Computed values

Fe5Pt3Ni2 in P4/mmm, +1.5% uniaxial strain along [100]
functional: PBE
net magnetization: 1.7 Bohr magnetons per atom